When AgCr2O4 (#227) is calculated with r²SCAN, the net magnetic moment μ is 0.71 μ_B/atom.

We ran GGA-PBEsol on Pt2CoFe (#119) (fixed FeCoNi2 cell) and found that its net magnetic moment μ is 1.02 μ_B/atom.